Calculated properties

crystal; system; functional; remark; quadrupole coupling C_Q of ⁷¹Ga [MHz]; field-gradient asymmetry η
amorphous In-Ga-O with In:Ga = 1:5; "Ga atom (bonded to 4 O; 2.74 Å from the defect) at an O vacancy (charge +2; the missing O was bonded to 2 Ga; nearest metals Ga at 2.7 Å, Ga at 2.7 Å, Ga at 2.9 Å, Ga at 2.9 Å and Ga at 3.4 Å)"; r2SCAN meta-GGA; "such values missed their lab check; a learned potential made the glass; includes a lasting rearrangement of the glass; the sign means little, as η is near 1"; -31.7; 0.91
amorphous Ga2O3; Ga atom (bonded to 6 O at 1.91 to 2.30 Å), defect-free, quenched sample 7; r2SCAN meta-GGA; "such values missed their lab check; a learned potential made the glass; the sign means little, as η is near 1"; 11.5; 0.98